{"compound": "Re3As2S3", "space_group": "P-62m", "system": "neutral As-on-Re antisite, 24-atom cell", "method": "DFT (PBEsol)", "mean outward shift of the defect site's first shell of neighbours [Å]": 0.092, "largest shift of a host atom [Å]": 0.190}
{"compound": "rhombohedral GaF3", "method": "DFT (PBE)", "remark": "doubtful", "mean distance to the nearest neighbour [Å]": 1.938, "mean distance from Ga to its 6 nearest neighbours [Å]": 1.938}
{"compound": "Ti2SiGe", "space_group": "Cmmm", "system": "(010) surface, 8.6 Å film", "method": "revPBE", "density of states within about 0.2 eV of the Fermi level [states/eV per atom]": 0.735}
{"compound": "In6PAs3Sb2", "space_group": "#156", "system": "neutral As vacancy (V_As) (site 1 of 3), simulation box of 36 atoms", "method": "DFT (PBE)", "mean outward shift of the defect site's first shell of neighbours [Å]": 0.225, "largest shift of a host atom [Å]": 0.263}
{"compound": "palladosilicide (Pd2Si)", "system": "(10-10) surface plane, thickness t = 16.7 Å", "method": "DFT-LDA", "surface energy [J/m2]": 1.9}
{"compound": "B20 NiSi", "space_group": "#198", "system": "(001) surface plane, thickness t = 9.0 Å", "method": "WC", "density of states within about 0.2 eV of the Fermi level [states/eV per atom]": 0.336}
{"compound": "CdZnTe2", "space_group": "#8", "method": "DFT (r2SCAN)", "shortest distance between two atoms [Å]": 2.645}
{"compound": "orthorhombic ZnGeN2", "system": "(100) surface plane, thickness t = 5.4 Å", "method": "DFT (PBE)", "ionization energy [eV]": 5.5}
{"compound": "Ni2CdO4", "space_group": "#88", "method": "DFT (PBEsol)", "volume [Å³/atom]": 11}
{"compound": "α-quartz SiO2", "method": "DFT (PBEsol)", "lattice constant a [Å]": 4.958, "lattice constant c [Å]": 5.452, "density [g/cm³]": 2.579, "mean distance to the nearest neighbour [Å]": 1.621, "mean distance from Si to its 4 nearest neighbours [Å]": 1.623, "experimental value": "a = 4.913, c = 5.405 Å (low quartz (α quartz)), density 2.648 g/cm³ (α-quartz, calculated from cell)"}
{"compound": "matlockite-type BaFCl", "space_group": "P4/nmm", "method": "DFT (r2SCAN)", "mean electron effective mass [m_e]": 0.56}
{"compound": "TeSe5", "space_group": "#5", "system": "substitutional P impurity at the Te site (P_Te), +1.5% biaxial strain in the (010) plane (indexed on the ordered cell), 1 in 6", "method": "DFT (PBEsol)", "substitution energy [eV]": 0.6}
{"compound": "SnGeSe2", "space_group": "#26", "system": "ultrathin sheet, 4-layer-thick film", "method": "HSE06@PBE", "remark": "doubtful: the step to a band edge, which was taken from another method's bands, may not hold here", "electron affinity [eV]": 4.4}
{"compound": "HfZnO3", "space_group": "#155", "method": "DFT (PBE)", "volume [Å³/atom]": 12}
{"compound": "HfWO4", "space_group": "#65", "system": "(010) surface plane, thickness t = 10.5 Å", "method": "DFT (PBE)", "mean distance to the nearest neighbour [Å]": 1.998, "distance between the film's outermost nuclei [Å]": 9.528, "shortest distance between two atoms [Å]": 1.913}
{"compound": "half-Heusler TiCoSb", "system": "neutral Co vacancy (V_Co), 24-atom host supercell, chemical potentials taken from the elemental phases", "method": "r2SCAN+rVV10", "formation energy [eV]": 2.2}